Calculated properties

- one Ar atom on free-standing graphene with a ten-atom hole (two fused rings) whose 8 rim atoms each carry one H, at the top of the permeation barrier: r2SCAN+rVV10 largest displacement of an atom of the sheet 1.08 Å, deformation energy of the sheet 0.18 eV, net spin moment 0.00 μB